1. junction between Ga0.875In0.125Sb and Ga0.4375Al0.5625Sb, (110) orientation, at the in-plane lattice constant of Ga0.4375Al0.5625Sb: HSE06 + SOC CBM of Ga0.4375Al0.5625Sb relative to Ga0.875In0.125Sb 0.502 eV, VBM of Ga0.875In0.125Sb relative to Ga0.4375Al0.5625Sb 0.294 eV, computed bandgap of Ga0.875In0.125Sb 0.440 eV, computed bandgap of Ga0.4375Al0.5625Sb 1.235 eV